Simulation summary

1. 4H-SiC, complex of a substitutional vanadium impurity at the Si site and a substitutional As impurity at the Si site, 4H polytype, charge 0, spin 1, on the hexagonal site of Si and the quasi-cubic site of Si, about Cs symmetry, nucleus: V with 4 C at 2.01 to 2.07 Å, part of the defect and with the most spin: PBEsol on HSE06 geometries (remark: not checked against measurements) ⁵¹V quadrupolar coupling constant -0.82 MHz